First-principles data

Crystal, Space group, Theory, Electron mean free path at 300 K [nm]
Al2IrRh, P4/mmm, "phonons alone in PBEsol, at 300 K", 59.7
AsI2La2, P-3m1, "phonons alone in PBEsol, at 300 K", 8.4
Ag5CaMg, I-4m2, "phonons alone in PBEsol, at 300 K", 20.4
H4Li2Ni, P4/mmm, "phonons alone in PBEsol, at 300 K", 44.8